Calculated properties

1. Ba4Bi3ReO12 (R3c), element: O, temperature: 1200, vacancies: 0: PET-MAD corrected by r²SCAN, by classical dynamics log10 of O's tracer diffusion coefficient (or its upper limit) at 1200 K in the perfect crystal, in dynamics under a potential corrected by DFT -5.69 cm²/s, log10 of O's ionic conductivity (or its upper limit) at 1200 K in the perfect crystal, in dynamics under a potential corrected by DFT -0.33 S/cm, activation energy of O's diffusion in the perfect crystal, in dynamics under a potential corrected by DFT 0.73 eV